Computed values

When a substitutional Ni dopant in diamond cubic silicon (net spin moment: 1 μB for charge +1, 0 μB for charge 0) is calculated with DD-r2SCAN (remark: the spin is unsure; a lower electronic state was found; from an extrapolated curve; such barriers missed their lab check, and real ones can be far lower), the classical electron capture barrier at charge +1 from the configuration coordinate diagram is 1.99 eV and the E<sub>b</sub>,p (classical, CC diagram, q = 0 before capture) is 0.01 eV.
When a pair of neutral Ge and In atoms in vacuum (vs. E<sub>cm</sub>, classical scattering on the repulsive part of V(r), lowest state found) is calculated with scalar-relativistic Hartree-Fock (remark: not checked against measurements), the transport cross section at 100 eV is 4.56 Å², the transport cross section at 300 eV is 2.93 Å² and the transport cross section at 1000 eV is 1.62 Å².
When CaPtAl (#62) (r2SCAN-relaxed structure, b < a < c) is calculated with GGA-PBEsol, the Sharvin conductance per unit area through the (111) plane is 0.550 ×10¹⁵ S/m².
When the etch step *In + *OH + HCl(g) + H2O(g) → *In-Cl + H2O(g) + H2O(g) (HCl turning OH into H2O, with H2O as the proton's relay, with its Cl going to In) on OH-covered amorphous InGaZnO<sub>4</sub> (6.9 nm⁻²) (1.16 nm² supercell) is calculated with RPBE//r2SCAN+rVV10 (remark: not checked against measurements; no saddle was found; one patch of a glass that a learned potential made; the barrier from the intact adsorbed state is unknown; the surface is metastable, as it has a lower form), the overall barrier height with desorption, max(E<sub>j</sub> − E<sub>i</sub>) for state j after state i is 0.51 eV.
We ran PBEsol ΔSCF on r2SCAN+rVV10 geometries on an O atom (in CO; bonded to C; one of 2 alike) of reacted dicobalt hexacarbonyl tert-butylacetylene (split into C10H9Co2O4 (on Al and Ru), 2 × CO (on Ru) and H (on Ru)) on bare RuAl(110) (coverage 1.00 per nm²) (remark: its lab check passed, but had no case like this; other products may be lower) and found that its O 1s XPS peak position on a Fermi-referenced binding-energy scale calibrated with one measured line is 531.70 eV.
When a Ga atom (with a share of the trapped electrons; neighbours O at 1.84, 1.86 and 1.90 Å; nearest metal Zn at 2.51 Å; 1.63 Å from the defect) at an O vacancy (charge 0; the missing O was bonded to 1 Ga and 2 Zn; nearest metals Zn at 1.5 Å, Ga at 1.6 Å, Zn at 1.8 Å, Zn at 3.4 Å and In at 3.6 Å) in amorphous oxide with a metal composition of In:Ga:Zn = 1:1:4 is calculated with LAK ΔSCF on r2SCAN geometries (remark: not checked against measurements; a learned potential made the glass), the Ga 2p chemical shift in binding energy, referenced to the average of all Ga sites in the defect-free film is -0.66 eV.
We ran HSE on Ga-site Zn in beta-gallium oxide (#12) (charge +1, spin 1, on the Ga site with 4 O at a mean 1.84 Å, about Cs symmetry, nucleus: O with 3 Ga at 1.87 to 2.03 Å, 2.37 Å from the atom with the most spin, mean of 2 alike) and found that its Fermi contact hyperfine coupling a<sub>iso</sub> of ¹⁷O is -27.3 MHz, its ¹⁷O anisotropic HFCC A<sub>aniso</sub> (A∥ = A<sub>iso</sub> + 2A_aniso) is -19.9 MHz, its oxygen-17 quadrupole coupling constant (QCC) is 1.28 MHz, its EFG asymmetry parameter η is 0.18, its Voronoi spin population of the atom is 0.234 electrons and its s-projected spin magnetization within the atom's PAW sphere is 0.008 electrons.
We ran PBEsol ΔSCF on r2SCAN+rVV10 geometries on a surface Zn atom (bonded to 4 O; 1.3 Å below the adsorbate-free surface's top heavy atom; one of 2 alike) beside intact adsorbed acetic acid on ZnO(0001) (wurtzite, hydroxylated, 5.6 bridging OH/nm²) (surface coverage 0.92 nm⁻²) (remark: the slab has an unscreened polarization field; the slab's own field lowers the top's lines by roughly 0.2 eV against the substrate's; its calibration, in a metal, may not carry over; at best metastable, as a reacted form is lower; a bond of the surface opens) and found that its Zn 2p3/2 XPS binding energy referred to the vacuum level of the surface before adsorption and calibrated to a single measured peak is 1024.45 eV.
We ran r2SCAN+rVV10 on B-doped zinc-blende Al<sub>0.67</sub>Sc<sub>0.33</sub>N (2.08% of cations replaced) (zero pressure, one Al<sub>31</sub>Sc<sub>16</sub>BN<sub>48</sub> SQS) (remark: not checked against measurements) and found that its a-axis lattice constant is 4.515 angstrom.
When a shorted capacitor of polar (Pca21) Hf0.5Zr0.5O2 (001) between O-ended RuO2(100) electrodes (8 cation planes thick, ordered alloy, rutile RuO2 strained to fit the film, abrupt single-domain model, polarization counted from cubic fluorite, at the interface that the polarization points away from) is calculated with r2SCAN+rVV10 (remark: not checked against measurements; the film became distorted at an interface; the film reconstructed here), the N<sub>contacts</sub>/A for Zr(film)–O(electrode) is 5.0 per nm², the shortest Zr(film)–O(electrode) distance is 2.12 angstrom, the average Zr(film)–O(electrode) contact distance is 2.33 angstrom, the N<sub>contacts</sub>/A for Zr(film)–Ru(electrode) is 7.6 per nm², the shortest Zr(film)–Ru(electrode) distance is 2.93 angstrom and the average Zr(film)–Ru(electrode) contact distance is 3.36 angstrom.
When polar orthorhombic (Pca21) HfO2 with Y on 12.5% of the cation sites, Ce on 6.25% of the cation sites and compensating vacancies on 3.12% of the O sites (stress-free, one quasi-random Hf26Y4Ce2O62 cell) is calculated with LDA (remark: not checked against measurements; the polar phase is strongly distorted), the isotropic aggregate bulk modulus, (K<sub>V</sub> + K<sub>R</sub>)/2 is 227 GPa and the G<sub>VRH</sub> is 90 GPa.
When the reaction N-H* + AlHMe2 → N-AlMe2* + H2 (AlHMe2 = hydridodimethylaluminium) on amorphous Si<sub>3</sub>N<sub>4</sub> surface with 4.3 NH<sub>2</sub> nm⁻² and 4.3 NH nm⁻² (lateral cell area 1.16 nm², under 10 Pa of gas) is calculated with transition-state theory on optB88-vdW//r2SCAN+rVV10 (remark: r2SCAN+rVV10 missed its lab check on sticking probabilities; a higher saddle may lie on the way; its edge-sharing tetrahedra may be unusually reactive; one patch of a glass that a learned potential made; the slab has a lower form), the log10 of net reaction events per site per second at 150 °C, disregarding competing reactions is 4.5, the log10 of net reaction events per site per second at 250 °C, disregarding competing reactions is 4.5, the log10 of net reaction events per site per second at 350 °C, disregarding competing reactions is 4.4 and the log10 of net reaction events per site per second at 450 °C, disregarding competing reactions is 4.4.
When H2 adsorbed on a full inhibitor layer of trimethoxy(propyl)silane (bound by Si(nPr)(OMe)3 + H* → SiC5H13O2* + CH4O; 1.6 per nm²) on amorphous Ta2O5 with 4.7 OH per nm² (1.27 nm² cell) is calculated with HSE06-D3(BJ)//r2SCAN+rVV10 (remark: r2SCAN+rVV10 missed its lab check on layers' densities and losses; one patch of a glass that a learned potential made; the slab has a lower form), the non-dissociative adsorption energy (negative if bound) is -0.10 eV.
We ran ωB97X-D3(BJ) on the gas-phase silylation Pt(acac)2 + SiH4 → Pt(SiH3)(acac) + Hacac (Hacac: acetylacetone (enol), acac: acetylacetonate) and found that its R_Pt–O (reacting bond in reactant 1) is 1.99 angstrom, its MBO of the reacting Pt–O bond in reactant 1 is 1.21, its atomic charge of Pt in the first reactant from Hirshfeld population analysis is 0.34 e, its separation between the H and Si atoms of the second reactant's reacting bond is 1.48 angstrom and its BO_Mayer(H–Si) of the reacting bond in reactant 2 is 0.96.
We ran r2SCAN-D4//ωB97X-D3(BJ) on the gas-phase DEA reaction TaBr<sub>5</sub> + e⁻ → TaBr<sub>4</sub> + Br⁻ (remark: not checked against measurements) and found that its E<sub>th</sub> (thermochemical, 0 K) is -0.33 eV.
When an inhibitor layer of phenylphosphonic acid (bound by PhPO3H2 → PC6H6O3* + ½ H2) on bare Mo(110) (1.54 nm² cell) is calculated with RPBE//r2SCAN+rVV10 (remark: r2SCAN+rVV10 missed its lab check on layers' densities and losses), the full-layer coverage, until sites run out or further molecules gain over 2.0 eV less than the first is 2.0 molecules per nm².
When an O atom (in a molecule with no bond to the surface; bonded to C and Si; accepting an H bond from O) of intact adsorbed (3-aminopropyl)triethoxysilane on a-SiO<sub>2</sub> with OH coverage of 4.1 nm⁻² (surface coverage 0.69 nm⁻²) is calculated with PBEsol ΔSCF on r2SCAN+rVV10 geometries (remark: its lab check passed, but had no case like this; one small patch, and a learned potential made the glass; the surface is metastable, as it has a lower form), the O 1s XPS binding energy referred to the vacuum level of the surface before adsorption and calibrated to a single measured peak is 538.37 eV and the ΔBE(O 1s) vs. the substrate peak is 0.21 eV.
When an ordered monolayer of the thiol C2H6S (R-SH → RS* + ½ H2, R = ethyl) on adsorbate-free Ru(0001) surface (Γ = 4.54 molecules nm⁻², 2/cell) is calculated with rev-vdW-DF2 (remark: this kind of calculation missed its lab check), the z<sub>max</sub>(molecules) − z<sub>max</sub>(uncoated surface), excluding H atoms is 3.8 angstrom.
We ran r2SCAN with HSE06 band edges + a hydrogenic model with r2SCAN's band mass on a Mg interstitial in zinc-blende ZnSe (remark: a lower state may be missing; the host's gap may be too narrow) and found that its (+/2+) defect level above the top of the valence band is 2.34 eV, its (+/2+) defect level below the bottom of the conduction band is 0.08 eV, its (0/+) defect level above the top of the valence band is 2.40 eV and its (0/+) defect level below the bottom of the conduction band is 0.02 eV.
When InP (F-43m) with Cd on 3.12% of the In sites (6.1×10²⁰ cm⁻³) (periodic array of neutral dopants, at the undoped r2SCAN+rVV10 lattice, no spin-orbit coupling) is calculated with r²SCAN (remark: not checked against measurements), the free-hole-to-acceptor ratio p/N<sub>A</sub> is 1.
When the gas-phase dissociative ionization e⁻ + MoMeF → MoMe⁺ + F + 2 e⁻ is calculated with ωB97M-V//ωB97X-D3(BJ) (remark: not checked against measurements), the E<sub>th</sub> (thermochemical, 0 K) is 12.38 eV.
We ran r²SCAN on an In atom (with a share of the trapped electrons; neighbours O at 2.22, 2.27, 2.29, 2.31, 2.35 and 2.44 Å; nearest metal Ga at 2.62 Å; 2.78 Å from the defect) at interstitial H (charge -1; as a hydroxyl; nearest metals Ga at 2.3 Å, Ga at 2.6 Å, Ga at 2.7 Å, In at 2.8 Å and Ga at 3.1 Å) in In-Ga-O in the amorphous phase (In:Ga at. ratio 1:2) (remark: not checked against measurements; a learned potential made the glass; metals trap two of the electrons, and in HSE06 such forms are almost never as stable as charge +1; includes a lasting rearrangement of the glass; without the cell's charged background, about 0.2 eV higher per unit of positive charge; with the core hole its sign may differ) and found that its In 1s binding energy shift without final-state effects, relative to the In average in the defect-free film is -0.05 eV and its initial-state contribution to the In 1s binding energy shift, referenced to the same atom with no defect present is 0.02 eV.
When the gas-phase dissociation MgCl(NHtBu) → MgCl + NHtBu is calculated with r2SCAN-D4//ωB97X-D3(BJ) (remark: not checked against measurements), the ΔE<sub>diss</sub>(0 K) is 3.05 eV.
When a freestanding [100]-oriented nanowire, 0.87 nm in diameter, of gold (Au) (#225) (14-atom repeat unit) is calculated with r²SCAN (remark: this method missed its lab check on elements' work functions; partly reconstructed from the ideal cut), the Φ is 5.28 eV.